a-Ga-Zn-O (cation ratio Ga:Zn = 1:1), 12 O atoms (those within 4 Å of the defect) at an O vacancy holding one H (charge +1; as H on metal; the missing O was bonded to 1 Ga and 3 Zn; nearest metals Ga at 1.9 Å, Zn at 2.1 Å, Zn at 2.7 Å, Ga at 2.8 Å and Zn at 3.1 Å)
functional: DFT (r2SCAN)
remark: not checked against measurements; a learned potential made the glass; without the cell's charged background, about 0.2 eV higher per unit of positive charge
mean O 1s binding energy shift in the initial-state approximation, relative to the same atoms without the defect: 0.08 eV

4H-SiC (P63mc), Zn on Si's site, on the hexagonal site of Si, net spin 1 μB at charge -1 and 0 μB at charge -2
functional: HISS
remark: such values missed their lab check
relaxation energy in charge state -1, from the equilibrium geometry of charge state -2: 0.44 eV
Huang–Rhys factor S for relaxation in charge state -1 from the geometry of charge state -2: 8.8
1D effective phonon energy ħΩ, charge -1, -1/-2 CCD: 43 meV
relaxation energy in charge state -2, from the equilibrium geometry of charge state -1: 0.53 eV
Huang–Rhys factor S for relaxation in charge state -2 from the geometry of charge state -1: 9.3
1D effective phonon energy ħΩ, charge -2, -1/-2 CCD: 52 meV

molybdenum monocarbide (P-6m2), vacancy-mediated yttrium diffusion, Mo-site substitutional–vacancy pair, vacancy also on the Mo site
functional: RPBE on r²SCAN geometries
remark: not checked against measurements; activation energies built on it missed their lab check
migration barrier within the (001) plane: 3.47 eV
upper bound on the 3D migration barrier: 3.52 eV
maximum saddle-point energy of the dopant-moving jumps, with the lowest dopant–vacancy pair as zero: 1.20 eV

hydroxyl-terminated α-Al2O3(1-102) (4.1 terminal + 4.1 bridging OH per nm²), ordered monolayer of the aminosilane C8H21NSi (O-H* + R-SiMe2(NMe2) → O-SiMe2R* + HNMe2, R = butyl), 2.05 molecules per square nanometre, with 1 in the computational cell
functional: BEEF-vdW on rev-vdW-DF2 geometries
remark: this kind of calculation missed its lab check; such changes were mostly too negative
ΔWF upon coating (vacuum-level offset, band bending not included): 0.20 eV